Computed values

| crystal | symmetry | case | method | density [g/cm^3] | average nearest-neighbor distance [Å] | minimum first-shell distance around Na [Å] | maximum distance from Na to its first-shell neighbors [Å] | average strain perpendicular to the loading direction [%] | expt. |
|---|---|---|---|---|---|---|---|---|---|
| Na2MoO4 | Fd-3m | +1% uniaxial strain along [001] | r2SCAN | 3.650 | 1.946 | 2.376 | 2.410 | -0.224 | unstrained Na2MoO4 (Fd-3m): density = 3.5 g/cm³ |